formula, system, theory, remark, result
bare Si(100) p(2×2) surface with tilted dimers, "surface Si atom (bonded to 3 Si, and to N of the adsorbate; 0.4 Å below the adsorbate-free surface's top heavy atom; one of 2 alike) beside intact adsorbed Zr(NEtMe)4, surface concentration Γ = 0.42 nm⁻²", PBEsol ΔSCF on r²SCAN+rVV10 geometries, "its lab check passed, but had no case like this; partly dissociated, with a bond stretched by over 18%", "core-level Si 2p3/2 binding energy (from the vacuum level of the adsorbate-free surface, calibrated to one measured line) 104.74 eV; core-level Si 2p3/2 binding-energy shift (relative to the substrate's own line) 0.40 eV"
"bare NiSi(010), in the setting Pnma, whose b is the shortest axis", "surface Si atom (bonded to 4 Ni and Si, and to Hf and I of the adsorbate; 0.1 Å below the adsorbate-free surface's top heavy atom) beside intact adsorbed HfI4, coverage 0.89 per nm²", PBEsol ΔSCF on r²SCAN+rVV10 geometries, "its lab check passed, but had no case like this; the thin slab distorts; the surface is metastable, as it has a lower form; partly dissociated, with a bond stretched by over 18%; at best metastable, as a reacted form is lower", "core-level Si 2p3/2 binding energy (from the Fermi level, calibrated to one measured line) 99.53 eV; core-level Si 2p3/2 binding-energy shift (relative to the substrate's own line) -0.23 eV"
a-SiO2 carrying 2.1 trimethylsilyloxy groups and 2.1 OH per square nanometre, "surface Si atom (bonded to O and 2 C, and to O of the adsorbate; 1.7 Å below the adsorbate-free surface's top heavy atom) beside reacted atomic O (turned into CH3O (with CH3 from the slab, on Si)), surface concentration Γ = 0.69 nm⁻²", PBEsol ΔSCF on r²SCAN+rVV10 geometries, "its lab check passed, but had no case like this; one small patch, and a learned potential made the glass; the surface is metastable, as it has a lower form; other products may be lower", "core-level Si 2p3/2 binding energy (from the vacuum level of the adsorbate-free surface, calibrated to one measured line) 106.18 eV; core-level Si 2p3/2 binding-energy shift (relative to the substrate's own line) -1.94 eV"
bare (111)-oriented palladium surface, "Si atom (in Cl3Si; bonded to 3 Cl, and to 3 Pd of the surface) of reacted SiCl4 (split into Cl3Si (on Pd) and Cl (on Pd)), surface concentration Γ = 0.95 nm⁻²", RPBE ΔSCF on r²SCAN+rVV10 geometries, "its lab check passed, but had no case like this; other products may be lower", "core-level Si 2p3/2 binding energy (from the Fermi level, calibrated to one measured line) 101.04 eV"
"bare Si0.5Ge0.5(100), with buckled dimers (p(2×2))", "surface Si atom (bonded to 3 Ge, and to O of the adsorbate; 1.6 Å below the adsorbate-free surface's top heavy atom) beside adsorbed atomic O, coverage 0.82 per nm²", HSE06 ΔSCF on r²SCAN+rVV10 geometries, one random arrangement of the alloy; a bond of the surface opens, "core-level Si 2p3/2 binding energy (from the vacuum level of the adsorbate-free surface, calibrated to one measured line) 104.94 eV; core-level Si 2p3/2 binding-energy shift (relative to the substrate's own line) 0.71 eV"
hydroxylated m-ZrO2(-111) slab with 4.5 bridge-bonded OH per nm² of surface, "Si atom (bonded to 3 H and N, and to 2 O of the surface) of intact adsorbed trisilylamine, surface concentration Γ = 0.75 nm⁻²", PBEsol ΔSCF on r²SCAN+rVV10 geometries, "its lab check passed, but had no case like this", "core-level Si 2p3/2 binding energy (from the vacuum level of the adsorbate-free surface, calibrated to one measured line) 105.44 eV"
bare C54-phase TiSi2(001), "surface Si atom (bonded to 2 Si and 4 Ti, and to C of the adsorbate; 0.1 Å above the adsorbate-free surface's top heavy atom; one of 2 alike) beside intact adsorbed C2H2, surface concentration Γ = 0.64 nm⁻²", RPBE ΔSCF on r²SCAN+rVV10 geometries, "its lab check passed, but had no case like this; the thin slab distorts; the surface is metastable, as it has a lower form", "core-level Si 2p3/2 binding energy (from the Fermi level, calibrated to one measured line) 99.19 eV; core-level Si 2p3/2 binding-energy shift (relative to the substrate's own line) 0.12 eV"
non-crystalline Ta2O5 carrying 4.7 OH per nm² of surface, "Si atom (in Cl3Si; bonded to 3 Cl, and to O of the surface) of reacted SiCl4 (split into Cl3Si (on O) and Cl (with no bond to the surface)), surface concentration Γ = 0.79 nm⁻²", HSE06 ΔSCF on r²SCAN+rVV10 geometries, "its lab check passed, but had no case like this; one small patch, and a learned potential made the glass; the surface is metastable, as it has a lower form; other products may be lower", "core-level Si 2p3/2 binding energy (from the vacuum level of the adsorbate-free surface, calibrated to one measured line) 107.64 eV"